{"formula": "monoclinic HfSn3S8", "sg": "C2/m", "case": "+1% biaxial strain in the (100) plane", "xc": "PBE+D3(BJ)", "reciprocal of the direction-averaged inverse hole effective mass [m0]": 0.508, "strain energy [meV per atom]": 1.933, "mean biaxial stress (tension positive) [GPa]": 1.412}
{"formula": "monoclinic InAl2N3", "sg": "Cm", "case": "-1.6% biaxial strain in the (100) plane", "xc": "DFT (PBE)", "remark": "doubtful", "reciprocal of the direction-averaged inverse hole effective mass [m0]": 1.091}
{"formula": "tetragonal Li2MnF6", "sg": "P42/mnm", "case": "-0.8% biaxial strain in the (001) plane", "xc": "DFT (PBEsol)", "remark": "doubtful", "reciprocal of the direction-averaged inverse hole effective mass [m0]": 6.672}
{"formula": "triclinic GeSSe", "sg": "P1", "xc": "DFT (LDA)", "reciprocal of the direction-averaged inverse hole effective mass [m0]": 0.487}
{"formula": "tetragonal Y3InN4", "sg": "I4/mmm", "xc": "SCAN", "remark": "doubtful", "reciprocal of the direction-averaged inverse hole effective mass [m0]": 0.370}
{"formula": "cubic Sr3CdF8", "sg": "Pm-3m", "xc": "DFT (PBEsol)", "reciprocal of the direction-averaged inverse hole effective mass [m0]": 3.621}
{"formula": "tetragonal BaZnAsF", "sg": "P4/nmm", "xc": "PBE+D3", "remark": "doubtful: the gap is so narrow that the bands may be inverted", "reciprocal of the direction-averaged inverse hole effective mass [m0]": 0.388}
{"formula": "2H-PbI2", "case": "-1.2% biaxial strain in the (0001) plane", "xc": "DFT (LDA)", "reciprocal of the direction-averaged inverse hole effective mass [m0]": 0.564}
{"formula": "orthorhombic Ga3AlN4", "sg": "Amm2", "case": "+2% uniaxial strain along [010]", "xc": "DFT (PBE)", "reciprocal of the direction-averaged inverse hole effective mass [m0]": 0.452}
{"formula": "trigonal MgZn5S4Te2", "sg": "P3m1", "xc": "GLLB-SC", "reciprocal of the direction-averaged inverse hole effective mass [m0]": 0.437}
{"formula": "KLaZr2O6", "sg": "Amm2", "xc": "DFT (PBE)", "reciprocal of the direction-averaged inverse hole effective mass [m0]": 1.458}
{"formula": "orthorhombic TiGe2O6", "sg": "C222", "case": "on the lattice of SnGe2O6", "xc": "DFT (LDA)", "remark": "doubtful", "reciprocal of the direction-averaged inverse hole effective mass [m0]": 3.362}
{"formula": "CdInAlO4", "sg": "R3m", "xc": "DFT (PBEsol)", "reciprocal of the direction-averaged inverse hole effective mass [m0]": 2.452}
{"formula": "cubic perovskite CaHfO3", "sg": "Pm-3m", "xc": "DFT (r2SCAN)", "remark": "doubtful", "reciprocal of the direction-averaged inverse hole effective mass [m0]": 1.912}
{"formula": "tetragonal Pb2AlTaO6", "sg": "P4/mmm", "case": "+1% biaxial strain in the (001) plane, other dimensions held", "xc": "DFT (PBE)", "reciprocal of the direction-averaged inverse hole effective mass [m0]": 0.501, "strain energy [meV per atom]": 2.951, "mean biaxial stress (tension positive) [GPa]": 4.067}
{"formula": "cubic MgZnGa4O8", "sg": "F-43m", "xc": "DFT (PBE)", "remark": "doubtful", "reciprocal of the direction-averaged inverse hole effective mass [m0]": 2.381}
{"formula": "cubic Mg4Te3Se", "sg": "P-43m", "xc": "DFT (PBEsol)", "reciprocal of the direction-averaged inverse hole effective mass [m0]": 0.418}
{"formula": "trigonal Na2PtC2", "sg": "P-3m1", "xc": "PW91", "remark": "doubtful", "reciprocal of the direction-averaged inverse hole effective mass [m0]": 0.531}
{"formula": "TiSiO4", "sg": "Cmmm", "xc": "AM05", "reciprocal of the direction-averaged inverse hole effective mass [m0]": 1.742}
{"formula": "Al5BN6", "sg": "P3m1", "case": "at 7.5 GPa", "xc": "DFT (PBEsol)", "reciprocal of the direction-averaged inverse hole effective mass [m0]": 0.901}
{"formula": "orthorhombic Hf2TiSiO8", "sg": "Cmm2", "xc": "DFT (LDA)", "reciprocal of the direction-averaged inverse hole effective mass [m0]": 2.367}
{"formula": "hexagonal K4GeCS6", "sg": "P-62m", "xc": "DFT (PBE)", "remark": "doubtful", "reciprocal of the direction-averaged inverse hole effective mass [m0]": 3.418}
{"formula": "Ba2ZnWO6", "sg": "Fm-3m", "xc": "WC", "remark": "doubtful", "reciprocal of the direction-averaged inverse hole effective mass [m0]": 1.542}
{"formula": "monoclinic Pb2ZrGeN4", "sg": "Cm", "xc": "DFT (PBEsol)", "reciprocal of the direction-averaged inverse hole effective mass [m0]": 0.808}
{"formula": "tetragonal KSc2TaO6", "sg": "P4mm", "xc": "DFT (PBE)", "remark": "doubtful", "reciprocal of the direction-averaged inverse hole effective mass [m0]": 1.854}
{"formula": "trigonal GeSi3", "sg": "P3m1", "xc": "revPBE", "reciprocal of the direction-averaged inverse hole effective mass [m0]": 0.192}
{"formula": "Ba2BiTaO6", "sg": "Fm-3m", "case": "on the lattice of Pb2BiTaO6", "xc": "DFT (PBE)", "reciprocal of the direction-averaged inverse hole effective mass [m0]": 0.346}
{"formula": "orthorhombic H2Mg2SiO5", "sg": "Imm2", "case": "-1% biaxial strain in the (001) plane", "xc": "SCAN", "reciprocal of the direction-averaged inverse hole effective mass [m0]": 5.786}
{"formula": "GeBi3SbTe7", "sg": "P3m1", "case": "+1.2% uniaxial strain along [11-20]", "xc": "DFT (LDA)", "remark": "doubtful: the gap is so narrow that the bands may be inverted", "reciprocal of the direction-averaged inverse hole effective mass [m0]": 0.056}
{"formula": "hexagonal W3MoSe8", "sg": "P-6m2", "xc": "r2SCAN+rVV10", "reciprocal of the direction-averaged inverse hole effective mass [m0]": 0.893, "Voigt–Reuss–Hill shear modulus [GPa]": 37.06, "modulus of elasticity (Hill average) [GPa]": 89.56, "stiffness matrix element C11 [GPa]": 198.7, "stiffness matrix element C12 [GPa]": 43.50}
{"formula": "rhombohedral InGaAl2O6", "sg": "R3", "case": "at 2.5 GPa", "xc": "rSCAN", "remark": "doubtful", "reciprocal of the direction-averaged inverse hole effective mass [m0]": 1.825}
{"formula": "Zn2STe", "sg": "R3m", "case": "+1.6% biaxial strain in the (0001) plane, other dimensions held", "xc": "GLLB-SC", "reciprocal of the direction-averaged inverse hole effective mass [m0]": 0.250}